{"compound": "a-C10H9N31Si50 (2.604 g/cm3)", "method": "r2SCAN with HSE06's shift", "remark": "a learned potential made the glass; this method failed a lab check: refractive index", "refractive index at a wavelength of 633 nm": 2.791}
{"compound": "amorphous Ga81In10Zn9 oxide", "method": "r2SCAN with HSE06's shift", "remark": "a learned potential made the glass", "refractive index at a wavelength of 633 nm": 1.916}
{"compound": "amorphous H48Si30C17N5 at 2.214 g/cm³", "method": "r2SCAN with HSE06's shift", "remark": "a learned potential made the glass; this method failed a lab check: refractive index", "refractive index at a wavelength of 633 nm": 2.261}
{"compound": "amorphous H50Si30N20 at 1.970 g/cm³", "method": "r2SCAN with HSE06's shift", "remark": "a learned potential made the glass; this method failed a lab check: refractive index", "refractive index at a wavelength of 633 nm": 1.966}
{"compound": "a-N31Si69 (2.279 g/cm3)", "method": "r2SCAN with HSE06's shift", "remark": "a learned potential made the glass; this method failed a lab check: refractive index", "refractive index at a wavelength of 633 nm": 3.019}
{"compound": "a-Si0.62La0.17Al0.16Y0.05O0.91N0.6", "method": "r2SCAN with HSE06's shift", "remark": "a learned potential made the glass", "refractive index at a wavelength of 633 nm": 1.874}
{"compound": "a-B60N40 (2.518 g/cm3)", "method": "r2SCAN with HSE06's shift", "remark": "a learned potential made the glass; this method failed a lab check: refractive index", "refractive index at a wavelength of 633 nm": 2.533}
{"compound": "a-SiO2-La2O3 (molar ratio 96.9:3.1)", "method": "r2SCAN with HSE06's shift", "remark": "a learned potential made the glass", "refractive index at a wavelength of 633 nm": 1.476}